DFT results

At the r2SCAN with hybrid band edges level, amorphous La0.5Sr0.5O0.76N0.33 on 4H-SiC (remark: a learned potential made the glass) shows a valence band offset (barrier for holes) of -0.142 eV.
At the r2SCAN with HSE06 band edges level, SiO2 with a Sb3Rh overlayer (remark: a learned potential made the glass; doubtful) shows a hole injection barrier of 4.82 eV.
At the r2SCAN with hybrid band edges level, Hf0.8Ho0.2O1.63N0.18 deposited on GaN (remark: a learned potential made the glass; 4f levels left out) shows a valence band offset (barrier for holes) of 0.297 eV.
At the r2SCAN with hybrid band edges level, amorphous P0.5Si0.5O1.64N0.41 on GaN (remark: a learned potential made the glass) shows a valence band offset (barrier for holes) of 0.620 eV.
At the r2SCAN with HSE06 band edges level, ZrO2 with a Cr3Ag overlayer (remark: a learned potential made the glass; doubtful) shows a hole injection barrier of 3.95 eV.
According to r2SCAN with HSE06 band edges, SiO2 with an Al3Pd overlayer (remark: a learned potential made the glass; doubtful) has a hole injection barrier of 5.24 eV.
According to r2SCAN with HSE06 band edges, AlW on amorphous SiO2 (remark: a learned potential made the glass; doubtful) has a hole injection barrier of 5.25 eV.
At the r2SCAN with HSE06 band edges level, HfO2 with a Ni3Zr overlayer (remark: a learned potential made the glass; doubtful) shows a hole injection barrier of 3.94 eV.